| Compound | Symmetry | System | Method | Computed band gap E_g [eV] |
|---|---|---|---|---|
| InTe | - | two-dimensional structure, double layer, interlayer rotation 180°, Te at the In top site | PBE+D3(BJ) | 0.99 |
| triclinic Pt3PdSi2Ge2 | P1 | 2/2 SL | DFT (PBEsol) | 0.00 |
| InScSTe2 | - | sheet, two layers, parallel, S over Te | PBE+D3(BJ) | 0.00 |
| C | - | two-dimensional structure, bilayer, 0° twist, C at the hollow site | r²SCAN+rVV10 | 0.00 |
| SnSe2 | - | two-dimensional structure | r²SCAN+D3(BJ) | 1.12 |
| trigonal ordered Ga0.5Al0.5N | P3m1 | - | PBE0@PBE | 5.06 |
| rhombohedral ordered In0.5Al0.5Sb | R3m | - | DFT (PBEsol) | 0.40 |
| SnGeTeSe | Cm | 4 + 4 superlattice | DFT (PBE) | 0.18 |